Formula  System  Functional  Remark  Result
SiH3CH3 adsorbed on Ni-terminated δ-Ni2Si(100) (axes b < a < c) precovered with 5.7 Cl per nm²  1.05 nm² cell  rev-vdW-DF2  -  nearest-neighbour Si_ads–Ni_surf distance 2.29 Å; nearest-neighbour H_ads–Ni_surf distance 1.55 Å; d(C–H) in the adsorbate 1.10 Å; d(C–Si) in the adsorbate 1.87 Å; longest intra-adsorbate Si-H bond length 1.74 Å
trisilylamine adsorbed on bare Ni(111)  coverage 1.20 per nm², intact  vdW-DF2  at best metastable, as a reacted form is lower in r2SCAN+rVV10  shortest interfacial Si-Ni bond, adsorbate Si to substrate Ni 2.35 Å